First-principles data

We ran PET-OMat-S (machine-learned potential) on Pb6S5Se (C2/m, No. 12) (ε_biax = +3% in the (100) plane) and found that its energy difference ΔE with respect to the unstrained lattice is 13.11 meV/atom and its mean in-plane stress σ∥ (positive = tensile) is 2.485 GPa.
When Cs2YAsSe (P-6m2) (+1.6% uniaxial strain along [11-20]) is calculated with PET-OMat-S (machine-learned potential) (remark: doubtful: it relaxed to a cell whose proportions differ from the given one's by over 8%), the energy difference ΔE with respect to the unstrained lattice is 0.019 meV/atom and the uniaxial stress (tension positive) is 0.026 GPa.
We ran Stillinger-Weber (force field) on Hg2Zn2S3Se (Pmm2, No. 25) (uniaxial [100] strain of +1.6%) and found that its energy difference ΔE with respect to the unstrained lattice is 1.444 meV/atom and its uniaxial stress (tension positive) is 1.268 GPa.
We ran DFT-PBE on GaTlPAs (Pmm2, No. 25) (ε_biax = -0.75% in the (001) plane) and found that its energy difference ΔE with respect to the unstrained lattice is 0.791 meV/atom and its mean in-plane stress σ∥ (positive = tensile) is -0.645 GPa.
When GaInSeTe (P3m1, No. 156) (shear strain of +1.8% between the [11-20] and [1-100] directions) is calculated with PET-OMat-S+D3(BJ) (machine-learned potential), the energy difference ΔE with respect to the unstrained lattice is 0.651 meV/atom and the τ is 0.396 GPa.
We ran MACE-MPA-0 (machine-learned potential) on CLYC (YLiCs2Cl6) (ε_biax = +0.5% in the (110) plane) and found that its energy difference ΔE with respect to the unstrained lattice is 0.164 meV/atom and its mean in-plane stress σ∥ (positive = tensile) is 0.171 GPa.
We ran Stillinger-Weber (force field) on an atomically thin sheet of ordered W0.5Mo0.5Se2 (ε_biax = -0.5% in plane) and found that its energy difference ΔE with respect to the unstrained lattice is 0.755 meV/atom and its average in-plane stress (tensile positive) is -0.758 N/m.
When ordered Sc0.5In0.5N (R-3m, No. 166) (+4.5% [1-100] uniaxial strain, lateral dimensions fixed) is calculated with PET-MAD-S 1.6 (machine-learned potential), the energy difference ΔE with respect to the unstrained lattice is 26.60 meV/atom and the uniaxial stress (tension positive) is 15.31 GPa.
When double perovskite TaGaSr2O6 (Fm-3m, No. 225) (ε_biax = +2% in the (110) plane) is calculated with PET-OMat-S (machine-learned potential), the energy difference ΔE with respect to the unstrained lattice is 9.377 meV/atom and the mean in-plane stress σ∥ (positive = tensile) is 5.723 GPa.
When ordered In0.4Ga0.6Sb (Imm2, No. 44) (uniaxial [100] strain of -2.4%) is calculated with DFT-PBEsol, the energy difference ΔE with respect to the unstrained lattice is 4.104 meV/atom and the uniaxial stress (tension positive) is -1.761 GPa.
When Bi2Te (P-3m1, No. 164) (ε_biax = +0.75% in the (0001) plane) is calculated with DFT-PBE, the energy difference ΔE with respect to the unstrained lattice is 0.583 meV/atom and the mean in-plane stress σ∥ (positive = tensile) is 0.266 GPa.
We ran Tersoff (force field) on ordered Si0.5Ge0.5 (R-3m, No. 166) (uniaxial [0001] strain of +0.5%) and found that its energy difference ΔE with respect to the unstrained lattice is 0.272 meV/atom and its uniaxial stress (tension positive) is 0.817 GPa.
We ran CHGNet 0.3.0+D3(BJ) (machine-learned potential) on Cd2MnS3 (Imm2) (+0.75% uniaxial strain along [010]) and found that its energy difference ΔE with respect to the unstrained lattice is 0.051 meV/atom and its uniaxial stress (tension positive) is 0.175 GPa.
When Pb7S6Se (C2/m, No. 12) (uniaxial [001] strain of -1%) is calculated with CHGNet 0.3.0 (machine-learned potential), the energy difference ΔE with respect to the unstrained lattice is 0.128 meV/atom and the uniaxial stress (tension positive) is -0.174 GPa.
We ran PET-MAD-S 1.6+D3(BJ) (machine-learned potential) on InScY2N4 (R-3m, No. 166) (ε_biax = +1% in the (10-10) plane) and found that its energy difference ΔE with respect to the unstrained lattice is 3.032 meV/atom and its mean in-plane stress σ∥ (positive = tensile) is 3.591 GPa.
When Pb6Sn2Se3Te5 (Amm2) (+1% biaxial strain in the (001) plane, other dimensions held) is calculated with DFT-PBEsol, the energy difference ΔE with respect to the unstrained lattice is 2.503 meV/atom and the mean in-plane stress σ∥ (positive = tensile) is 1.285 GPa.
When SnGeO4 (Cmmm) (+2% biaxial strain in the (001) plane, other dimensions held) is calculated with CHGNet 0.3.0 (machine-learned potential), the energy difference ΔE with respect to the unstrained lattice is 9.471 meV/atom and the mean in-plane stress σ∥ (positive = tensile) is 6.236 GPa.
We ran DFT (LDA) on WMoO6 (Cmcm) (-4.5% biaxial strain in the (001) plane) and found that its energy difference ΔE with respect to the unstrained lattice is 96.77 meV/atom and its mean in-plane stress σ∥ (positive = tensile) is -27.97 GPa.
We ran DFT-PBEsol on 3C-SiC (F-43m) (-1% biaxial strain in the (111) plane) and found that its energy difference ΔE with respect to the unstrained lattice is 3.960 meV/atom and its mean in-plane stress σ∥ (positive = tensile) is -6.172 GPa.
We ran MACE-MPA-0+D3(BJ) (machine-learned potential) on TiZrPb2O6 (Pmm2, No. 25) (shear strain of +3% between the [001] and [100] directions) and found that its energy difference ΔE with respect to the unstrained lattice is 0.154 meV/atom and its τ is 0.711 GPa.
We ran MACE-MPA-0 (machine-learned potential) on MnVP (P4/nmm, No. 129) ((110) biaxial strain, ε∥ = +3%, ε⊥ = 0) and found that its energy difference ΔE with respect to the unstrained lattice is 28.77 meV/atom and its mean in-plane stress σ∥ (positive = tensile) is 11.95 GPa.
When an atomically thin sheet of NbZrHfSe6 (ε_biax = +1.5% in plane) is calculated with DFT-PBE, the energy difference ΔE with respect to the unstrained lattice is 4.290 meV/atom and the average in-plane stress (tensile positive) is 1.146 N/m.
When Ta2ZrSi6 (C222, No. 21) (ε_biax = -0.8% in the (010) plane) is calculated with SevenNet-l3i5 (machine-learned potential), the energy difference ΔE with respect to the unstrained lattice is 2.218 meV/atom and the mean in-plane stress σ∥ (positive = tensile) is -2.937 GPa.
We ran SevenNet-0 (machine-learned potential) on Cu2NiSn (Amm2) (+2.4% uniaxial strain along [010]) and found that its energy difference ΔE with respect to the unstrained lattice is 1.680 meV/atom and its uniaxial stress (tension positive) is 1.596 GPa.
When Ti2ZnMgO6 (R3, No. 146) (ε_biax = +0.5% in the (0001) plane) is calculated with DFT-PBE, the energy difference ΔE with respect to the unstrained lattice is 0.522 meV/atom and the mean in-plane stress σ∥ (positive = tensile) is 1.920 GPa.
When hexagonal NiTe (ε_biax = -0.5% in the (0001) plane) is calculated with SevenNet-l3i5 (machine-learned potential), the energy difference ΔE with respect to the unstrained lattice is 0.457 meV/atom and the mean in-plane stress σ∥ (positive = tensile) is -0.794 GPa.
When TiGeO4 (Pmmm, No. 47) (uniaxial [100] strain of -1%) is calculated with rigid-ion Morse (force field), the energy difference ΔE with respect to the unstrained lattice is 1.325 meV/atom and the uniaxial stress (tension positive) is -4.306 GPa.
When HfTiV2O8 (C222) (-1% biaxial strain in the (010) plane) is calculated with CHGNet 0.3.0 (machine-learned potential), the energy difference ΔE with respect to the unstrained lattice is 1.774 meV/atom and the mean in-plane stress σ∥ (positive = tensile) is -2.405 GPa.
When MoCaS2Cl (I-4m2, No. 119) (uniaxial [100] strain of +3%) is calculated with DFT (LDA) (remark: doubtful), the energy difference ΔE with respect to the unstrained lattice is 4.464 meV/atom.
We ran PET-OMat-S (machine-learned potential) on ordered Sn0.4Ge0.6 (R-3m, No. 166) ((0001) biaxial strain, ε∥ = +1.6%, ε⊥ = 0) and found that its energy difference ΔE with respect to the unstrained lattice is 5.354 meV/atom and its mean in-plane stress σ∥ (positive = tensile) is 1.768 GPa.
We ran revPBE on SnCsI2Br (P4/mmm, No. 123) (ε_biax = +0.8% in the (001) plane) (remark: doubtful) and found that its energy difference ΔE with respect to the unstrained lattice is 0.730 meV/atom.
We ran DFT-PBE on Cd2ZnTe3 (I-4m2) (-3% biaxial strain in the (001) plane) (remark: doubtful) and found that its energy difference ΔE with respect to the unstrained lattice is 9.289 meV/atom.